{"formula": "amorphous In-Ga-Zn-O (In:Ga:Zn = 10:1:1)", "case": "In atom (bonded to 5 O; 2.88 Å from the defect) at interstitial H (charge +1; as a hydroxyl; nearest metals In at 2.5 Å, In at 2.6 Å, In at 2.7 Å, In at 2.9 Å and In at 3.1 Å)", "xc": "HSE06 on r²SCAN geometries", "remark": "such values missed their lab check, which had only other elements; a learned potential made the glass; includes a lasting rearrangement of the glass; the sign means little, as η is near 1", "¹¹⁵In NMR quadrupolar coupling parameter C_Q [MHz]": 138}
{"formula": "the reaction IrCp(CO)2(g) + 1/6 (CH3)3CNH2(g) → Ir(s) + CpH(g) + 1/6 CH3CCH(g) + 1/6 HCN(g) + 2 CO(g)", "xc": "RPBE//rev-vdW-DF2", "remark": "this method missed its lab check, putting depositions too far uphill", "electronic energy of reaction [eV]": 2.05, "ΔG_rxn (200 °C, each gas at 1 bar) [eV]": 0.34, "ΔG_rxn (300 °C, each gas at 1 bar) [eV]": 0.02, "ΔG_rxn (400 °C, each gas at 1 bar) [eV]": -0.29}